Intact adsorbed NH3 on bare monoclinic HfO2(001) (coverage 0.95 per nm²) was studied in r2SCAN on r2SCAN+rVV10 geometries (remark: the surface is metastable, as it has a lower form), where its vacuum-level shift upon adsorption (vs. the adsorbate-free surface) equals -0.76 eV.